Computed values

r2SCAN with HSE06 band edges run on tetragonal AgZn2GaSe4 (silver zinc gallium selenide) [I-42m, No. 121], Zn-site Al (AlZn) finished: transition level ε(0/+1) measured from the VBM = 1.82 eV, transition level ε(0/+1) measured down from the CBM = 0.02 eV
r2SCAN with HSE06 band edges run on gamma-TaON, Ta-site Ti (TiTa), 4i site, fractional coordinates 0.19, 0, 0.8, growth regime where this defect forms most readily (remark: further charges may be stable) finished: ΔH_f (E_F = E_VBM + E_g/2) = 1.58 eV
DFT-r2SCAN run on orthorhombic CuAl2Si2O7F2 [Pnma, No. 62], paired Al-on-Si and Si-on-Al antisites, charge: 0 finished: close anti-site pair energy = 1.74 eV
DFT-r2SCAN run on cubic antiperovskite Ca3AsN(110) surface, terminated by half a layer of Ca over CaAsN (remark: The ionisation energy lies outside the usual range, so it may be wrong) finished: unoccupied surface-state depth (E_c − E_ss) = 0.56 eV, isotropic surface stress f (tensile positive) = 0.6 N/m
DFT-HSE06 run on monoclinic SrCa3Hf4O12 (strontium calcium hafnium oxide) [Pm, No. 6], H at an interstitial site (H_i) finished: transition level ε(-1/+1) measured from the VBM = 4.45 eV, transition level ε(-1/+1) measured down from the CBM = 1.61 eV
r2SCAN+rVV10 with HSE06 band edges run on tetragonal In2AlSb3 (indium aluminum antimonide) [I-4m2, No. 119], Sb-on-Al antisite (SbAl) finished: ZPL for capture of a valence-band hole (initial charge state 0) = 0.55 eV, Franck-Condon shift d_FC for capture of a hole by a center of charge 0 = 0.10 eV, mean phonon energy E_ph for capture of a hole by the 0 charge state = 23 meV, classical barrier ΔE_b for non-radiative hole capture in the 0 charge state = 0.51 eV, peak photon energy emitted if hole capture by the 0 charge state is radiative = 0.45 eV, photoluminescence linewidth at 300 K for recombination of a valence-band hole with the defect in charge state 0 = 0.17 eV
r2SCAN with HSE06 band edges run on tetragonal Be4Te3Se [P-4m2, No. 115], Te-site N (NTe), 2f site at (0.5, 0.5, 0.26), at the chemical potential limit giving the lowest defect formation energy finished: E_f(q = 0, E_F = E_VBM) = 2.74 eV, E_f(q = -1, E_F = E_VBM) = 2.84 eV
r2SCAN+rVV10 with HSE06 band edges run on trigonal Mg2Al2Se5 (magnesium aluminum selenide) [P-3m1, No. 164], Mg-site Li (LiMg), at the defect's most favorable μ limit (remark: further charges may be stable) finished: ΔH_f (E_F = E_VBM + E_g/2) = 0.42 eV
DFT-HSE06 run on chalcopyrite CuBS2(102) surface, terminated by S over Cu2B2S2, from the bulk band edges finished: ionization potential = 6.02 eV
r2SCAN+rVV10 with HSE06 band edges run on SiSe2 [I-42d], Se on Si's site finished: transition level ε(-2/-1) measured from the VBM = 2.40 eV, transition level ε(-2/-1) measured down from the CBM = 0.87 eV
r2SCAN with HSE06 band edges run on tetragonal Sr3Ga2O6 (strontium gallium oxide) [I4/mmm, No. 139], Sr-site Sm (SmSr), lattice site 2a (0 0 0), growth environment most favourable for its incorporation finished: ΔH_f (E_F = E_VBM + E_g/2) = -1.26 eV
r2SCAN+rVV10 with HSE06 band edges run on Mg3ZnTe4 [P-43m], Te vacancy finished: ZPL for capture of a valence-band hole (initial charge state +1) = 1.49 eV, Franck-Condon shift d_FC for capture of a hole by a center of charge +1 = 1.13 eV, mean phonon energy E_ph for capture of a hole by the +1 charge state = 18 meV, lower limit of the Huang-Rhys parameter for hole capture at q = +1 = 63.7, classical barrier ΔE_b for non-radiative hole capture in the +1 charge state = 0.03 eV